Simulation summary

reaction SiCl₃I(a) → SiCl₂I(a) + Cl(a) on IrSi(011), Si termination, b < a < c axis convention; harmonic transition-state theory on rev-vdW-DF2 (remark: this method missed its lab check on barriers; further bonds break past the saddle); log₁₀ of the forward rate constant kf (s⁻¹) at 200 °C 6.3; log₁₀ of the forward rate constant kf (s⁻¹) at 300 °C 7.4; log₁₀ of the forward rate constant kf (s⁻¹) at 400 °C 8.1; log₁₀(k_−1/s⁻¹), reverse step, per site with θ = 1 for each reacting adsorbate, T = 300 °C -7.9; log10 γ at 300 °C, γ = reaction probability per gas-surface collision -4.1
C–C bond cleavage (C2* → 2 C*) on the Al-terminated (110) surface of Al₃Ti; rev-vdW-DF2 (remark: this method missed its lab check; the saddle has no imaginary mode on a rigid slab); Ea from the adsorbed reactant 1.35 eV